B-Ta2O5 in C2/c / HSE06 / shortest Ta nearest-neighbour distance 1.835 angstrom / maximum first-shell bond length around tantalum 2.146 angstrom